Computed values

| Compound | Space group | Functional | Calculated band gap of a free layer [eV] |
|---|---|---|---|
| Cs2Sn2O3 | Pmn21 | r2SCAN+rVV10 | 2.94 |